First-principles data

fcc iridium, -1.5% uniaxial deformation along [111]
functional: r²SCAN+D3(BJ)
in-plane ρλ product: 3.654 10⁻¹⁶ Ω m²
c-axis resistivity–mean free path product: 3.794 10⁻¹⁶ Ω m²
energy difference ΔE with respect to the unstrained lattice: 6.740 meV atom⁻¹
uniaxial stress σ (positive in tension): -10.45 GPa